{"compound": "Y2SiSe", "space_group": "R-3m", "system": "(11-20) slab, 8.1 Å film", "method": "mBEEF", "E_vac − EF [eV]": 3.8}